{"compound": "zinc-blende GaAs", "space_group": "F-43m", "system": "C on As's site next to a vacancy of As, charge +2, Cs symmetry", "method": "RPBE at r²SCAN's lattice", "mean C–Ga distance over 3 neighbors of the defect C atom in a 64-site cell with one k-point [Å]": 2.020}